First-principles data

We ran r²SCAN+rVV10//rev-vdW-DF2 on adsorbed CH3O on Mo(110) with preadsorbed I at 6.2 atoms/nm² (surface cell area 1.12 nm²) (remark: the same calculation in rev-vdW-DF2 missed its lab check on clean surfaces) and found that its reaction energy to form it from the gases CH4, H2O and H2 is -0.12 eV and its coverage-induced change in adsorption energy from the clean surface (positive if weaker) is 0.45 eV.
When O_i in amorphous InGaZnO4 generated with a cooling rate of 3 K/ps (at a site where it rests at charge 0 as a peroxide ion, with O bonded to Zn at 2.08 Å, Ga at 2.20 Å, Zn at 2.21 Å, and O bonded to Ga at 1.93 Å, In at 2.20 Å, Fermi level at the conduction band minimum, against ½O2) is calculated with r2SCAN (remark: a learned potential made the glass; not checked against measurements, and a related check on crystals missed; one site in one model; includes a lasting rearrangement of the glass), the formation energy at charge -2 is -1.32 eV.
We ran r²SCAN+rVV10//rev-vdW-DF2 on HCOO adsorbed on Ru(0001) precovered with 1.3 chd per nm² (1.59 nm² cell, chd: 1,3-cyclohexadiene) (remark: the same calculation in rev-vdW-DF2 missed its lab check on clean surfaces; the search may have missed a lower arrangement of the layer) and found that its reaction energy to form it from the gases H2O, CH4 and H2 is 0.62 eV.
We ran HSE06 on interstitial H in amorphous In-Mg-Zn oxide (In:Mg:Zn = 3:1:2) (mean over 3 sites with 2 In around the site, Fermi level at the conduction band minimum, against ½H2) (remark: a learned potential made the glass; not checked against measurements) and found that its formation energy of the defect with charge -1 (non-hydride configurations excluded at charge -1) is 1.30 eV.
When interstitial oxygen near the interface between HfSiO4 and Si(001) (7.1 Å into the amorphous HfSiO4 from interface 2, the lower (001) face of Si against HfSiO4, bonded to 1 Hf + 1 O at charge 0, bonded to 1 Hf + 1 Si at charge -2, Fermi level at the VBM of Si, against O2 molecules) is calculated with HSE06 (remark: one site in one model; not checked against measurements), the formation energy of the defect with charge q = 0 is 1.52 eV and the formation energy of the defect with charge q = -2 is -1.39 eV.
When interstitial H near the orthorhombic HfO2(100)/amorphous SiO2 interface (2.8 Å into the amorphous SiO2 from interface 2, bonded to 1 O at charge +1, bonded to 1 Hf + 1 Si at charge -1, Fermi level at the VBM of orthorhombic HfO2, against H2 molecules) is calculated with HISS (remark: one site in one model; its depth differs with its charge; not checked against measurements), the formation energy of the defect with charge q = +1 is -4.72 eV and the formation energy of the defect with charge q = -1 is 5.32 eV.
We ran HSE06 on a Ge vacancy near the interface of GeO2 on Ge(001) (2.1 Å into the Ge from interface 1, at a site bonded to 4 Ge, Fermi level at the VBM of Ge, against Ge) (remark: one site in one model; not converged with the cell's size; not checked against measurements) and found that its formation energy of the defect with charge q = -3 is 3.83 eV.
When SiHCl2 on the Si-precovered (14.5 atoms nm⁻²), Si-terminated tetragonal WSi2(112) surface (surface cell area 1.24 nm²) is calculated with RPBE//rev-vdW-DF2 (remark: the same calculation in rev-vdW-DF2 missed its lab check on clean surfaces; an adsorbed state may be short-lived; the search may have missed a lower arrangement of the layer), the reaction energy to form it from the gases HCl, SiH4 and H2 is -1.84 eV and the coverage-induced change in adsorption energy from the clean surface (positive if weaker) is 0.11 eV.
When adsorbed C2H5 on Ir(111) with preadsorbed Cl at 7.8 atoms/nm² (surface cell area 1.03 nm²) is calculated with rev-vdW-DF2 (remark: this method missed its lab check on clean surfaces; the layer rearranges into a higher form than its reference, and a lower one may exist; the search may have missed a lower arrangement of the layer), the ΔEf [CH4(g)/H2(g) reference] is 1.58 eV and the coverage-induced change in adsorption energy from the clean surface (positive if weaker) is 0.80 eV.
We ran r2SCAN on N substituting for O near the interface of Al2O3 on Al0.25Ga0.75N(0001) (1.0 Å into the amorphous Al2O3 from interface 1, the Ga face, (0001), of Al0.25Ga0.75N against Al2O3, at a site bonded to 2 Al + 1 Ga, Fermi level at the VBM of Al0.25Ga0.75N, against N2 molecules and O2 molecules) (remark: one site in one model; not converged with the cell's size; not checked against measurements) and found that its formation energy of the defect with charge q = +1 is 4.58 eV.
We ran r²SCAN+rVV10//rev-vdW-DF2 on the Al(N,N'-dimethylacetamidinate)(C2H5) fragment on Al/Ru-terminated RuAl(110) (Me-amd: N,N'-dimethylacetamidinate) (remark: the same calculation in rev-vdW-DF2 missed its lab check; the slab's lower magnetic state isn't used) and found that its ΔEf [Al(s), CH4(g), NH3(g), H2(g) reference] is 3.10 eV.
We ran rev-vdW-DF2 on SiH3SiH2 on Si-terminated C54 TiSi2(111) with 5.9 preadsorbed I atoms per nm² (surface cell area 1.36 nm²) (remark: this method missed its lab check on clean surfaces; the layer rearranges into a higher form than its reference, and a lower one may exist; the layer has a lower arrangement that the search missed) and found that its ΔEf [SiH4(g)/H2(g) reference] is -0.25 eV and its coverage-induced change in adsorption energy from the clean surface (positive if weaker) is 0.28 eV.
We ran optB88-vdW//rev-vdW-DF2 on SiH3SiHSiH3 adsorbate on CoSi2(111) (Si termination) precovered with diisopropyl-diazabutadiene at 0.7 nm⁻² (1.49 nm² cell, iPr-dad: 1,4-diisopropyl-1,4-diazabutadiene) (remark: the same calculation in rev-vdW-DF2 missed its lab check on clean surfaces; a pose with a barely broken bond is lower; an adsorbed state may be short-lived) and found that its ΔEf [SiH4(g)/H2(g) reference] is -1.21 eV.
When SiH3SiHSiH3(ads) on TaSi2(10-12) (Si-term., 3.9 N(CH3)2/nm² preadsorbed) (surface cell area 1.53 nm²) is calculated with optB88-vdW//rev-vdW-DF2 (remark: the same calculation in rev-vdW-DF2 missed its lab check on clean surfaces; the layer rearranges into a higher form than its reference, and a lower one may exist; an adsorbed state may be short-lived), the ΔEf [SiH4(g)/H2(g) reference] is -0.24 eV.
When RhCl adsorbed on Si-terminated MnP-type RhSi(011) (axes b < a < c) precovered with 15.2 Si per nm² (1.58 nm² cell) is calculated with rev-vdW-DF2 (remark: this method missed its lab check on clean surfaces; the surface itself rearranges), the E_form (ref. Rh(s), HCl(g), H2(g)) is -1.76 eV.
We ran r²SCAN+rVV10//rev-vdW-DF2 on MoO adsorbed on a silicon-terminated Mo3Si(110) slab precovered with 11.8 oxygen atoms per nm² (surface cell area 1.35 nm²) (remark: the same calculation in rev-vdW-DF2 missed its lab check on clean surfaces; the surface itself rearranges; the layer rearranges into a higher form than its reference, and a lower one may exist; the layer has a lower arrangement that the search missed) and found that its E_form (ref. Mo(s), H2O(g), H2(g)) is 0.34 eV.
We ran RPBE//rev-vdW-DF2 on Al(CH3CH(CH2)CH3) adsorbed on Al-terminated Ni2Al3(10-11) (remark: the same calculation in rev-vdW-DF2 missed its lab check) and found that its E_form (ref. Al(s), CH4(g), H2(g)) is 2.69 eV.
We ran optB88-vdW//rev-vdW-DF2 on AlH(CH3)2I adsorbed on η2-CuAl(001) terminated by Al and Cu (axes b < c < a) (remark: the same calculation in rev-vdW-DF2 missed its lab check) and found that its ΔEf [Al(s), CH4(g), HI(g), H2(g) reference] is -2.00 eV.
We ran r2SCAN on hydrogen interstitial close to the amorphous Al2O3/amorphous SiO2 interface (4.3 Å inside a-SiO2 from interface 2, coordinated by 1 O (q = +1) or 1 Si (q = -1), EF = EV of a-Al2O3, H2 molecule reference) (remark: one site in one model; its depth differs with its charge; not checked against measurements) and found that its formation energy of the defect with charge q = +1 is -1.74 eV.
We ran rev-vdW-DF2 on Cu(C2H4) adsorbed on Al/Cu-terminated θ-CuAl2(101) (remark: this method missed its lab check) and found that its E_form (ref. Cu(s), CH4(g), H2(g)) is 1.79 eV.
We ran HSE06 (relaxed in HSE06) on the O-site F dopant in amorphous InGaZnO (In/Ga/Zn = 1/1/4) (O site with d(O–Ga) = 1.82 Å and d(O–Zn) = 1.90, 1.94 Å in the defect-free cell, εF at CBM, μ = ½E(F2) and ½E(O2)) (remark: a learned potential made the glass; not checked against measurements; one site in one model) and found that its formation energy at charge +1 is -0.55 eV.
We ran HSE06 on interstitial O near the interface of SiO2 on Si0.75Ge0.25(110) strained to Si (3.3 Å into the amorphous SiO2 from interface 1, bonded to 2 Si at charge 0, bonded to 2 Si at charge -2, Fermi level at the VBM of Si0.75Ge0.25, against O2 molecules) (remark: one site in one model; its rebonding leaves an atom further out short of a bond; not converged with the cell's size; not checked against measurements) and found that its formation energy of the defect with charge q = -2 is -0.83 eV.
We ran rev-vdW-DF2 on adsorbed SiH3SiH2 on Rh(111) with preadsorbed F at 9.9 atoms/nm² (surface cell area 1.01 nm²) (remark: this method missed its lab check on clean surfaces) and found that its ΔEf [SiH4(g)/H2(g) reference] is -2.30 eV.
When Pt(CH3)2Cp adsorbed on Pt(111) is calculated with r²SCAN+rVV10//rev-vdW-DF2 (remark: the same calculation in rev-vdW-DF2 missed its lab check; an adsorbate's ring lies on the surface, and has nearly left its metal), the E_form (ref. Pt(s), CH4(g), H2(g)) is 5.98 eV.